Sr2GeSi2 in C2/m, No. 12 was studied in r²SCAN, where its Vzz(Ge) equals 10.7 ×10²¹ V/m², its ηQ(Ge) equals 0.85, its absolute value of the nuclear quadrupole coupling constant of germanium equals 50.8 MHz and its highest-frequency Ge NQR line equals 7.95 MHz.

Within r2SCAN+rVV10, C17H16O3 in P2_1, No. 4 is found to have an effective mass of electrons along the crystallographic b axis of 1.6 m_e and a me* along [101] of 1.8 m_e.

Sr4MgIn2 in R-3m, No. 166 was studied in r²SCAN, where its plasma frequency ωp equals 1.76 eV, its rms electron group velocity at EF equals 2.26 ×10⁵ m/s, its λ × ρ0 equals 43.5 ×10⁻¹⁶ Ω m², its ωp,min equals 1.75 eV, its maximum plasma frequency equals 1.76 eV and its product of bulk resistivity and mean free path (ρ0λ) along the optimal axis equals 40.9 ×10⁻¹⁶ Ω m².

SrNb5O8 in P4/m, No. 83 was studied in r²SCAN, where its shear modulus equals 83.4 GPa, its Young's modulus of elasticity equals 218 GPa, its Poisson's ratio (μ) equals 0.31, its volumetric mass density equals 6.39 g/cc, its hydrostatic bulk modulus equals 186 GPa and its elastic anisotropy (universal index) equals 1.3.